Simulation summary

## Ag2SnBi (space group Pbcm)
r²SCAN+rVV10 results
spectral width of the indefinite-permittivity range: 0.00 eV
⟨ε2^inter⟩ (800–2500 nm): 63

## Pd5Au7 (space group C2/m)
DFT (r2SCAN) results
spectral width of the indefinite-permittivity range: 0.00 eV
⟨ε2^inter⟩ (800–2500 nm): 32

## Y6PdSe5 (space group C2/m)
DFT (r2SCAN) results
spectral width of the indefinite-permittivity range: 0.00 eV
⟨ε2^inter⟩ (800–2500 nm): 29

## Mg3Rh5Si2 (space group P4/mbm)
DFT (r2SCAN) results
spectral width of the indefinite-permittivity range: 0.00 eV
⟨ε2^inter⟩ (800–2500 nm): 35

## Mg5Pt (space group Pmma)
DFT (r2SCAN) results
spectral width of the indefinite-permittivity range: 0.00 eV
⟨ε2^inter⟩ (800–2500 nm): 54

## Pt2CuZn3 (space group P-3m1)
DFT (r2SCAN) results
spectral width of the indefinite-permittivity range: 0.00 eV
⟨ε2^inter⟩ (800–2500 nm): 43

## Ca2CuSn6 (space group Amm2)
DFT (r2SCAN) results
spectral width of the indefinite-permittivity range: 0.00 eV
⟨ε2^inter⟩ (800–2500 nm): 39

## In2Ga9Al (space group P4/mmm)
DFT (r2SCAN) results
spectral width of the indefinite-permittivity range: 0.00 eV
⟨ε2^inter⟩ (800–2500 nm): 107

## TiTaCo (space group Fmmm)
DFT (r2SCAN) results
spectral width of the indefinite-permittivity range: 0.00 eV
⟨ε2^inter⟩ (800–2500 nm): 57

## YZrGa (space group P4/nmm)
DFT (r2SCAN) results
spectral width of the indefinite-permittivity range: 0.00 eV
⟨ε2^inter⟩ (800–2500 nm): 30

## In6Sn5 (space group C2/m)
DFT (r2SCAN) results
spectral width of the indefinite-permittivity range: 0.00 eV
⟨ε2^inter⟩ (800–2500 nm): 86

## BaAu2GaGe (space group I-4m2)
DFT (r2SCAN) results
spectral width of the indefinite-permittivity range: 0.00 eV
⟨ε2^inter⟩ (800–2500 nm): 34

## BaZr5N7 (space group Cmcm)
DFT (r2SCAN) results
spectral width of the indefinite-permittivity range: 0.64 eV
⟨ε2^inter⟩ (800–2500 nm): 8.0

## Ca2Pt2Zn15 (space group R-3m)
DFT (r2SCAN) results
spectral width of the indefinite-permittivity range: 0.00 eV
⟨ε2^inter⟩ (800–2500 nm): 75

## Sr2Pt3AgZn4 (space group P-4m2)
DFT (r2SCAN) results
spectral width of the indefinite-permittivity range: 0.00 eV
⟨ε2^inter⟩ (800–2500 nm): 38

## BaCaZn4 (space group Immm)
DFT (r2SCAN) results
spectral width of the indefinite-permittivity range: 0.00 eV
⟨ε2^inter⟩ (800–2500 nm): 37

## MgPt2Zn (space group I4/mmm)
DFT (r2SCAN) results
spectral width of the indefinite-permittivity range: 0.00 eV
⟨ε2^inter⟩ (800–2500 nm): 14

## Sc4Rh2Pd3 (space group P-3m1)
DFT (r2SCAN) results
spectral width of the indefinite-permittivity range: 0.00 eV
⟨ε2^inter⟩ (800–2500 nm): 40

## BaAu2Ga3 (space group P6/mmm)
DFT (r2SCAN) results
spectral width of the indefinite-permittivity range: 0.00 eV
⟨ε2^inter⟩ (800–2500 nm): 36

## ZnIn2Ga8 (space group P4/mmm)
DFT (r2SCAN) results
spectral width of the indefinite-permittivity range: 0.00 eV
⟨ε2^inter⟩ (800–2500 nm): 104

## Ag2InGa3 (space group R-3m)
DFT (r2SCAN) results
spectral width of the indefinite-permittivity range: 0.00 eV
⟨ε2^inter⟩ (800–2500 nm): 74

## LaY3Ga4 (space group P4/mmm)
DFT (r2SCAN) results
spectral width of the indefinite-permittivity range: 0.00 eV
⟨ε2^inter⟩ (800–2500 nm): 28

## Y2RhSn (space group P2_1/m)
DFT (r2SCAN) results
spectral width of the indefinite-permittivity range: 0.00 eV
⟨ε2^inter⟩ (800–2500 nm): 37

## YAg2Sn2 (space group I4/mmm)
DFT (r2SCAN) results
spectral width of the indefinite-permittivity range: 0.00 eV
⟨ε2^inter⟩ (800–2500 nm): 34